Computed values

When monoclinic ordered Mg<sub>0.5</sub>Cd<sub>0.5</sub>Te [Cm] is calculated with MACE-MPA-0+D3(BJ) (machine-learned potential), the bulk modulus B<sub>0</sub> is 39 GPa.

When trigonal Pb<sub>2</sub>CdSe<sub>3</sub> [P-3m1] is calculated with DFT-HSE06, the lattice parameter a is 4.252 Å, the cell parameter along the c axis is 10.39 Å, the ρ is 7.793 g/cm³, the mean NN distance is 2.972 Å and the shortest interatomic contact is 2.886 Å.

We ran r2SCAN+rVV10 on tetragonal Mn<sub>4</sub>RhCo<sub>3</sub> [I4/mmm] and found that its E<sub>f</sub> is -0.22 eV atom⁻¹.

When Bi-site Ge in orthorhombic Sc<sub>2</sub>SbBi [Pbcm] (1 in every 8 substituted) is calculated with DFT-r2SCAN, the substitution energy is 0.56 eV.

When orthorhombic Zr<sub>2</sub>O<sub>2</sub>TeS [Imma] is calculated with r2SCAN+D3(BJ), the E<sub>f</sub> is -2.61 eV atom⁻¹.

We ran DFT (LDA) on the (111) surface of Ti6CSb2 [Fm-3m] (4.8 Å film) and found that its E<sub>vac</sub> − E<sub>F</sub> is 3.86 eV.

We ran PBEsol+DMFT on triclinic Sc<sub>4</sub>Cr<sub>2</sub>MnReC<sub>2</sub>Si<sub>4</sub> [P1] and found that its maximum dynamically screened moment of a d shell in the paramagnetic state is 0.652 μB, its largest instantaneous d-shell magnetic moment is 2.008 μB and its quasiparticle mass renormalization is 1.329.

We ran DFT-PBEsol on tetragonal Mg<sub>3</sub>Y<sub>2</sub>Sc [P4/mmm] and found that its minimum optical phonon frequency ω<sub>min</sub> at the Γ point (imaginary modes negative) is 90.41 cm-1.

When the (100) surface of YZnSn2 [P4/nmm] (8.6 Å film) is calculated with DFT-PBEsol, the calculated energy band gap is 0.00 eV.

We ran PBEsol+DMFT on Fe-site Al (next to 8 Fe) in D03 Fe<sub>3</sub>Ge (1 in every 24 substituted) and found that its maximum dynamically screened moment of a d shell in the paramagnetic state is 2.422 μB and its largest instantaneous d-shell magnetic moment is 2.659 μB.

We ran N12-SX on Zn-site Mg in monoclinic RbLiZnO<sub>2</sub> [C2/m] (1 in every 6 substituted) and found that its calculated widest gap in the density of states around E<sub>F</sub> is 4.103 eV and its calculated energy separation between the highest filled and lowest empty states is 4.103 eV.

We ran DFT-PBEsol on a neutral Te vacancy in a sheet of Li<sub>2</sub>TeI<sub>6</sub> (simulation box of 63 atoms) and found that its total spin moment m<sub>s</sub> of the cell is 2 μB and its maximum site-projected spin moment is 0.235 μB.